{"formula": "neodymium tantalum oxide (NdTaO4)", "sg": "P21/c, No. 14", "xc": "GGA-PBEsol", "remark": "4f moments left out", "net spin moment [μB per atom]": 0.00}
{"formula": "intermetallic Sr9In5", "sg": "P4/mmm, No. 123", "xc": "GGA-PBEsol", "mass density [g/cm³]": 4.28, "DOS at the Fermi level [per eV per atom]": 0.79}
{"formula": "tungsten nickel boride (W3NiB3)", "sg": "Cmcm, No. 63", "xc": "r²SCAN", "rms Fermi velocity [10⁵ m/s]": 4.98}
{"formula": "K3AuC14", "sg": "P2", "xc": "GGA-PBEsol", "atomic volume [A^3/atom]": 19.2}
{"formula": "K2LiCuF6", "sg": "Fm-3m", "xc": "r²SCAN", "maximum magnetic moment on an individual atom [μB]": 1.22, "magnetization [T]": 0.00, "energy of the lowest non-ferromagnetic order relative to the ferromagnetic state [meV per magnetic atom]": -6}
{"formula": "Cs2In2Sb2O7", "sg": "P-3m1, No. 164", "xc": "r2SCAN+rVV10", "enthalpy of formation [eV atom⁻¹]": -1.66}
{"formula": "Be3CrO6", "sg": "P31m", "xc": "TASK", "calculated E_g,dir^TASK − E_g,fund^TASK [eV]": 0.08}
{"formula": "L10 TiRh", "xc": "r²SCAN", "rms Fermi velocity [10⁵ m/s]": 3.71}